Simulation summary

a-Al2O3/a-InGaZnO4 interface with a nearby oxygen vacancy, 6.6 Å into the a-InGaZnO4 from interface 2 by HSE06 (remark: one site in one model; shallow levels aren't counted; includes a wider rearrangement of the stack; a lower structure may be missing) -> lowest-formation-energy charge state with the Fermi level at the valence band edge of amorphous InGaZnO4 2 e, thermodynamically stable charge state for E_F at the a-InGaZnO4 CBM 0.00 e
V_O with added H near the a-SiO2/a-InGaZnO4 interface (model 2), 0.5 Å into the a-SiO2 from interface 2 by r2SCAN (remark: one site in one model; shallow levels aren't counted; the passivant doesn't stay bonded at the defect; its depth differs with its charge) -> lowest-formation-energy charge state with the Fermi level at the valence band edge of amorphous InGaZnO4 3 e, thermodynamically stable charge state for E_F at the a-InGaZnO4 CBM 1 e
O_i near the a-HfO2/a-InGaZnO4 interface, 1.8 Å into the amorphous HfO2 from interface 1, bonded to 3 Hf at charge +2, bonded to 1 Ga + 2 Hf + 1 In at charge -2 by HISS (remark: one site in one model; shallow levels aren't counted; a charge that is stable in HSE06 wasn't tried in r2SCAN; the defect moves or rebonds away from this site; its depth differs with its charge) -> lowest-formation-energy charge state with the Fermi level at the valence band edge of amorphous InGaZnO4 2 e, thermodynamically stable charge state for E_F at the a-InGaZnO4 CBM -2 e